r2SCAN+rVV10 predicts that Be9Sb2SiTe8 (Pmm2) has a theoretical band gap E_g of 0.45 eV. DFT (r2SCAN) predicts that Hf2AlC MAX phase (P63/mmc) has an atomic volume of 16.5 A^3/atom. DFT (r2SCAN) predicts that the (100) KPdF5 surface (P212121) has an IP of 7.94 eV. DFT (r2SCAN) predicts that Pd2PtS3 (P42/mmc) (temperature: 300) has a c-axis κ_lat at 300 K from first-principles Boltzmann transport (r²SCAN) of 18.51 W/mK and a relative increase in r²SCAN κ_lat at T = 300 K on removing phonon-isotope scattering of 8.2 %. DFT (r2SCAN) gives Fe2IrAg4Au5 (P4/mmm) a shear modulus μ of 41 GPa and a Young's modulus of 112 GPa. When SiC (F-43m) is measured, the electronic permittivity is 6.38 (3C, infrared transmission). DFT (r2SCAN) gives zincblende silicon carbide an electronic part of the relative permittivity at the r²SCAN level of 6.52. DFT (r2SCAN) predicts that Li2Y2MgHfZr2N7 (R3m) has a bulk modulus K of 176 GPa. DFT (r2SCAN) gives the (102) defect chalcopyrite HgAl2Te4 surface a specific surface energy of 0.39 J/m².